{"formula": "Ru substituting for Co at the Σ9 (221)[1-10] symmetric tilt grain boundary of fluorite CoSi2", "case": "0.79 at/nm² of solute", "xc": "r²SCAN", "closest Ru-Si approach [angstrom]": 2.35, "closest Ru-Co approach [angstrom]": 2.72, "Bader partial charge on the Ru solute [e]": -1.20, "normal expansion relative to the clean grain boundary [angstrom]": 0.01}